According to DFT-PBEsol, Cd4S3Te (R3m) has a lowest zone-center optical phonon frequency (negative if imaginary) of 24.48 cm^-1.
According to MS2, magnesium gallium selenide (P-42m, tetragonal) has a reciprocal of the direction-averaged inverse hole effective mass of 0.858 m_e.